Simulation summary

1. Mg4CuAg in P4/mmm, no. 123: DFT (LDA) electronic DOS in a window of about ±0.2 eV centered on the Fermi energy 0.271 states/eV per atom
2. PdPt3Zn4 in P4/mmm, no. 123: WC electronic DOS in a window of about ±0.2 eV centered on the Fermi energy 0.199 states/eV per atom
3. Hf4ZnGaN2 in P-6m2, no. 187: WC electronic DOS in a window of about ±0.2 eV centered on the Fermi energy 0.304 states/eV per atom
4. WPt5 in P-62m, at 1.5 GPa: DFT (LDA) electronic DOS in a window of about ±0.2 eV centered on the Fermi energy 1.050 states/eV per atom